The (001) surface of Y3CoSi3 (C2/m) (ending in YSi over YSi) was studied in DFT (r2SCAN), where its E_vac − EF equals 2.98 eV.
The (001) surface of YFeSi2 (P21/m) (ending in Si over Y) was studied in DFT (r2SCAN), where its E_vac − EF equals 4.55 eV.
Within DFT (r2SCAN), Co4 Ni3 (001) (Immm) (Co termination above Co) is found to have an E_vac − EF of 4.44 eV.
Fe1 P8 W1 (0001) (P-31c) (a half-occupied layer of Fe termination above P) was studied in DFT (r2SCAN), where its E_vac − EF equals 4.45 eV.
Li2 Pd1 (0001) (P6/mmm) (a half-occupied layer of Li termination above Pd) was studied in DFT (r2SCAN), where its E_vac − EF equals 2.87 eV.
Within DFT (r2SCAN), the (10-11) surface of CuGePSe (R3m) (ending in half a plane of Cu over P) is found to have an E_vac − EF of 5.73 eV.
Within DFT (r2SCAN), Co2 Fe1 Si1 (111) (Fm-3m) (Fe termination above Co) is found to have an E_vac − EF of 3.91 eV.
Within DFT (r2SCAN), the (20-1) surface of Cu2HgSnTeS3 (Cm) (ending in HgS2 over Sn) is found to have an E_vac − EF of 5.20 eV.
Within r²SCAN+rVV10, the (10-11) surface of Ca9Bi3N2 (P-3m1) (ending in Ca over CaBi3) is found to have an E_vac − EF of 3.20 eV.
Within DFT (r2SCAN), CsCl-type ZrRu (111) (Zr termination above Ru) is found to have an E_vac − EF of 2.98 eV.
C4 Rh1 Sc3 (001) (Immm) (Sc termination above 2 C) was studied in DFT (r2SCAN), where its E_vac − EF equals 1.95 eV.
Within DFT (r2SCAN), the (110) surface of Ba2Pt3O8 (C2/m) (ending in O over O and Ba) is found to have an E_vac − EF of 4.11 eV.